crystal	symmetry	theory	remark	result
Mn5Pb2Al	I4/mmm	HSE03	doubtful: it relaxed to a cell whose proportions differ from the given one's by over 8%	volume per atom 20.1 Å^3/atom
ZrPt2Se3Te3	P31m	rev-vdW-DF2	-	calculated VBM–CBM gap 0.30 eV